LDA on r²SCAN+rVV10 geometries run on isolated slab with 3 metal-atom layers built from bulk Fm-3m HfO₂ in the (111) orientation, pristine surface, fixed symmetry (remark: not checked against measurements) finished: bulk energy of the parent phase with respect to monoclinic P21/c bulk = 166.0 meV per cation
PBEsol on r²SCAN+rVV10 geometries run on T-phase (P42/nmc) ZrO₂ (112) film with 8 layers of metal ions and vacuum on both sides, indexed in a 3.6 × 3.6 × 5.2 Å basis, double-sided H₂O adsorption, 4 per side per 37 Å² cell (remark: not checked against measurements) finished: bulk energy of the parent phase with respect to monoclinic P21/c bulk = 78.7 meV per cation
r²SCAN on r²SCAN+rVV10 geometries run on a free-standing (100) film of 8 cation layers cut from tetragonal (P42/nmc) Hf0.5Zr0.5O2, indexed on a 3.6 × 3.6 × 5.2 Å cell, Hf and Zr in alternate planes, with 1 × (O replaced by NH) on each face per 37 Å² cell (remark: not checked against measurements) finished: bulk energy of the parent phase with respect to monoclinic P21/c bulk = 113.7 meV per cation